Calculated properties

Q: What does DFT-r2SCAN give for InAlPSb (P21/m)?
A: The ΔHf is -0.2 eV per atom.

Q: What does SevenNet-0 (machine-learned potential) give for lanthanum bismuth sulfide (La4BiS7) (P-4m2)?
A: The ΔHf is -1.7 eV per atom.

Q: What does DFT-PBEsol give for W5Mn intermetallic (Cmmm)?
A: The ΔHf is 0.1 eV per atom.

Task: estimate the BLYP result for TaIrCo4 intermetallic (F-43m) (remark: doubtful: it includes the strain energy of another functional's geometry).
Answer: ΔHf -0.1 eV per atom